Calculated properties

formula & case & method & remark & net growth per cycle of iridium at a deposition temperature of 100 °C [atoms/nm²] & net growth per cycle of iridium at a deposition temperature of 200 °C [atoms/nm²] \\
\hline
two-step (AB) thermal ALD of Ir on single-crystal Ir(111), A = IrCl3, B = N2H4 & doses: 10 Pa for 2 s then 100 Pa for 10 s, with 5 s purges & a mean-field microkinetic model on rev-vdW-DF2 (worse than guessing on published processes) & this model missed its lab check; self-limited growth; growth may be false, as a reactant would probably just condense & 0.41 & 3.7 \\